crystal	space group	theory	calculated lowest direct band-gap energy E_dir [eV]	optical transition energy (median) [eV]
HgN4H8Cl2	C2/m	HSE06	4.603	11.03